BaS2 (barium disulfide) (C2/c, monoclinic), (010) surface, 9.4 Å thick film; SCAN; ionization potential 4.60 eV
Ag2CdSiSSe3 (Cm, monoclinic), (010) surface, 4.1 Å thick film; r2SCAN+D3(BJ)-ATM; ionization potential 5.69 eV
SrPuO4 (R-3m, rhombohedral), (11-20) surface, 5.8 Å thick film; HSE (remark: doubtful); ionization potential 4.70 eV
SrBiSe2F, sheet; HISS (remark: doubtful: the cell's symmetry or starting geometry may have kept it from a lower structure); ionization potential 5.68 eV
Cs2PdH2 (Pnnm, orthorhombic), (001) surface, 13.6 Å thick film; GGA-PBEsol; ionization potential 3.07 eV
Pb3Sn2SeTe4 (I4/mmm, tetragonal), (110) surface, 9.5 Å thick film; r²SCAN; ionization potential 4.38 eV
Rb2UO4 (rubidium uranate) (I4/mmm, tetragonal), (100) surface, 8.7 Å thick film; GGA-PBEsol; ionization potential 3.67 eV
MgCdS2 (Pna21), (100) surface, 7.1 Å film; HSEsol; ionization potential 6.93 eV
Ba2CaB2S6 (C2/m), (100) surface, 9.9 Å film; MS2; ionization potential 4.45 eV
brookite titania, (010) surface, 13.8 Å thick film; HSE; ionization potential 8.90 eV [experiment: TiO2 (phase not stated): ionisation energy = 7.3 eV]
ordered PbS0.5Se0.5 (P4/nmm, tetragonal), (110) surface, 12.3 Å thick film; HSE; ionization potential 4.77 eV
CaP4 (P21/c, monoclinic), (010) surface, 12.9 Å thick film; r²SCAN; ionization potential 4.53 eV
K2CaSn2S4 (C2/m, monoclinic), (100) surface, 19.5 Å thick film; r²SCAN; ionization potential 4.26 eV
Ba4GeBr4 (C2/m, monoclinic), (110) surface, 13.5 Å thick film; HSE; ionization potential 2.97 eV
PbSnSSe (Pm, monoclinic), two-dimensional (2D) nanosheet, 1-layer-thick film; r²SCAN (remark: doubtful); ionization potential 5.14 eV
Rb2KTcO4 (I-4, tetragonal), (100) surface, 12.7 Å thick film; HSE; ionization potential 3.69 eV
SnInSbTe4 (R3m, rhombohedral), two-dimensional (2D) nanosheet, number of layers: 2; HSE (remark: doubtful); ionization potential 5.46 eV
ZrSnSe4, two-dimensional (2D) nanosheet; r²SCAN; ionization potential 6.34 eV
SrAuAs (P-6m2), (11-20) surface, 8.9 Å film; r2SCAN+SOC; ionization potential 3.75 eV
Cd4SnS4Se (R3m, rhombohedral), (11-20) surface, 3.9 Å thick film; LDA; ionization potential 5.92 eV
CaHfO3 (R-3), (0001) surface, 10.1 Å film; GGA-PBEsol; ionization potential 4.25 eV
PtSSe (P-3m1, trigonal), two-dimensional (2D) nanosheet, number of layers: 4; LDA; ionization potential 4.71 eV
W2RuSe4 (P-1, triclinic), (100) surface, 13.1 Å thick film; HSE; ionization potential 5.30 eV
NaLiSeO4 (I-4), (100) surface, 7.9 Å film; HSEsol; ionization potential 8.74 eV